Calculated properties

| formula | system | theory | remark | result |
|---|---|---|---|---|
| Mg on free-standing graphene with a quadruple vacancy formed by removing one C and its three nearest neighbours | - | rev-vdW-DF2 on r2SCAN+rVV10 geometries | the same calculation in r2SCAN+rVV10 missed its lab check | binding energy (at its deepest site, against the free atom, positive if bound) 0.86 eV; energy relative to the free atom (at the transition state for passing through) -0.83 eV; energy relative to an adatom on the pristine sheet (at its deepest site) -0.70 eV; energy relative to an adatom on the pristine sheet (at the transition state for passing through) -0.68 eV |
| gas-phase ion-pair formation e⁻ + BCl2(OSiMe3) → BCl(OSiMe3)⁺ + Cl⁻ + e⁻ | - | r2SCAN-D4//ωB97X-D3(BJ) | not checked against measurements | thermochemical threshold energy at 0 K 7.50 eV |
| amorphous oxide with a metal composition of In:Ga:Zn = 5:1:3 | O atom (neighbours Zn at 1.93 Å (which has 3 O), In at 2.18 Å (5 O), In at 2.22 Å (5 O), In at 2.24 Å (5 O); 2.61 Å from the defect) at an O vacancy (charge +1; the missing O was bonded to 2 In and 2 Zn; nearest metals Zn at 2.0 Å, Zn at 2.0 Å, In at 2.5 Å, In at 2.7 Å and Zn at 2.8 Å) | LAK on r2SCAN geometries | a learned potential made the glass; it may ionize in a larger cell; this form is never the stable one in HSE06 | net s spin on the atom (in its PAW sphere) 0.005 electrons; net p spin on the atom (in its PAW sphere) 0.037 electrons |
| gaseous BiPh3⁻ | doublet, anion of: triphenylbismuth | ωB97X-D3(BJ) | the ion is at best metastable | shortest Bi-C distance (center to ligand) 2.268 Å; longest Bi-C distance (center to ligand) 2.352 Å; smallest C-Bi-C angle 87 degrees; largest C-Bi-C angle 123 degrees |
| gaseous Zr(MeCp)2(OMe)⁻ | singlet, anion of: methoxobis(methylcyclopentadienyl)zirconium | ωB97M-V//ωB97X-D3(BJ) | more diffuse functions might bind the anion more | electronic energy of the triplet relative to the singlet 0.34 eV |
| Sc-decorated Σ9 (221)[1-10] symmetric tilt grain boundary in fcc Cu | substituting for Cu, 2.61 solute atoms per nm² | LAK + Landauer transport | the same calculation in r2SCAN missed its lab check on pure metals' clean boundaries; the solute changed the boundary's structure; may not be converged | specific resistance added to the clean boundary's 0.121 fΩ m²; specific resistance 0.376 fΩ m²; mean electron reflection probability 30.0 %; Landauer conductance per area 0.7968 ×10¹⁵ S/m² |
| gas-phase oxidative-addition pathway from CuI + H2 to CuH2I | - | ωB97X-D3(BJ) | - | Hirshfeld charge on the Cu in the first reactant 0.36 e; H-H distance (reacting bond in the second reactant) 0.76 Å; H-H Mayer bond order (reacting bond in the second reactant) 1.00 |
| isolated neutral B–Cd diatomic system | lowest electronic state found, spin-unrestricted | scalar-relativistic CCSD(T) | unlike r2SCAN's | net number of unpaired spins (0.35 Å apart) 1; net number of unpaired spins (0.5 Å apart) 1; net number of unpaired spins (0.9 Å apart) 1; net number of unpaired spins (1.5 Å apart) 1; net number of unpaired spins (1.6 Å apart) 1 |
| model native oxide of Cu: Cu2O(100), bridging OH coverage 5.6 per nm² | reaction Hf(NMe2)4 → Hf(NMe2)3* + NMe2* (Hf(NMe2)4 = tetrakis(dimethylamido)hafnium) at a full inhibitor layer of aniline (bound by aniline + OH* → C6H6N* + H2O; 4.2 per nm²), less one molecule per cell,, 1.43 nm² cell, gas at 10 Pa | transition-state theory on optB88-vdW//r2SCAN+rVV10 | not checked against measurements; from a constrained structure, not a true saddle; the top may be a constrained point on the way into the layer; with estimated vibrations | log10 of the rate constant of the reaction from the adsorbed state in s⁻¹ (250 °C) -13.4 |
| amorphous oxide with a metal composition of In:Ga:Zn = 1:1:4 | O atom (bonded to 1 In and 3 Zn; 2.93 Å from the defect) at an O vacancy (charge 0; the missing O was bonded to 2 In and 2 Zn; nearest metals In at 1.8 Å, In at 2.2 Å, Zn at 2.4 Å, Zn at 3.0 Å and Zn at 3.4 Å) | LAK on r2SCAN geometries | such values missed their lab check; a learned potential made the glass; it may ionize in a larger cell | quadrupole coupling C_Q of ¹⁷O 1.99 MHz |
| gas-phase conversion of NbI5 to Nb(HCOO)I4 via protonolysis by HCOOH with release of HI | - | transition-state theory with Eckart tunneling on PW6B95-D3(BJ)//ωB97X-D3(BJ) | the same calculation in ωB97M-V missed its lab check on rates; overstated, as the saddle lies below the reactants; another path may be far faster | log10 of the rate constant in cm³ molecule⁻¹ s⁻¹ (100 °C, high-pressure limit) -14.2; log10 of the rate constant in cm³ molecule⁻¹ s⁻¹ (200 °C, high-pressure limit) -14.3; log10 of the rate constant in cm³ molecule⁻¹ s⁻¹ (300 °C, high-pressure limit) -14.2; log10 of the rate constant in cm³ molecule⁻¹ s⁻¹ (400 °C, high-pressure limit) -14.2 |
| amorphous indium-gallium oxide (1:5 In:Ga) | Ga atom (bonded to 4 O; 3.86 Å from the defect) at an O vacancy holding one H (charge -1; as H on metal; the missing O was bonded to 3 Ga; nearest metals Ga at 1.6 Å, In at 1.8 Å, Ga at 2.1 Å, Ga at 3.1 Å and Ga at 3.4 Å) | LAK on r2SCAN geometries | such values missed their lab check; a learned potential made the glass; metals trap two of the electrons, and in HSE06 such forms are almost never as stable as charge +1 | quadrupole coupling C_Q of ⁷¹Ga 6.9 MHz |